DFT results

With SevenNet-0+D3(BJ) (machine-learned potential), we obtain for Sc4AlN5 (space group R-3m) (+2.4% shear strain between [11-20] and [1-100]) a strain energy Es of 2.055 meV/atom and a τ of 2.607 GPa. With BKS (force field), we obtain for alpha-cristobalite SiO2 (space group P41212) (+2.25% shear strain between [110] and [001]) a strain energy Es of 1.491 meV/atom and a τ of 1.611 GPa. With WC, we obtain for orthorhombic strontium bismuth tantalum oxide Sr₂BiTaO₆ (space group Amm2) (+2% biaxial strain in the (010) plane) an average volume per atom of 17.2 A^3/atom. With MACE-MPA-0 (machine-learned potential), we obtain for tetragonal IrO₂ (iridium dioxide) (space group P4₂/mnm) (+1.5% biaxial strain in the (110) plane, other dimensions held) a frequency of the lowest Γ-point optical mode (negative values denote imaginary frequencies) of 145.0 cm-1.